First-principles data

Task: estimate the GGA-PBEsol result for Ba2AgSb [Fm-3m, no. 225].
Answer: E_f -0.7 eV per atom